Calculated properties

At the PBEsol level, TaNb2VO10 [Amm2, orthorhombic] (+2% biaxial (100) strain at constant perpendicular cell length) shows a strain energy of 7.844 meV/atom and a direction-averaged in-plane stress σ_ip (positive for tension) of 4.039 GPa.
According to GLLB-SC, MgCdSe2 [R3m, rhombohedral] has a theoretical energy band gap of 2.5 eV.